monoclinic TiZrN (C2/m), (010) surface, 7.9-Å-thick slab by HSE06 => E_vac − E_F 3.04 eV
orthorhombic CuMgCa (Pbcm), (100) surface, 11.4-Å-thick slab by vdW-DF2 => E_vac − E_F 1.86 eV
tetragonal MnRbSe2 (I-4m2), (100) surface, 5.9-Å-thick slab by vdW-DF-cx (remark: doubtful) => E_vac − E_F 3.48 eV
tetragonal Ag5Au3 (I-4m2), (100) surface, 4.1-Å-thick slab by HSE06 => E_vac − E_F 4.58 eV
monoclinic RhSrBaO3 (C2/m), (100) surface, 19.6-Å-thick slab by r²SCAN+D3(BJ) => E_vac − E_F 2.18 eV
tetragonal Al3Ni2Mn (P4/mmm), (110) surface, 4.0-Å-thick slab by PBEsol+SOC => E_vac − E_F 4.68 eV
tetragonal NiSr2O3Cl (P4/nmm), (100) surface, 5.7-Å-thick slab by PBEsol => E_vac − E_F 4.21 eV
orthorhombic Sn2GaAu2 (Cmc21), (010) surface, 19.4-Å-thick slab by LDA => E_vac − E_F 4.35 eV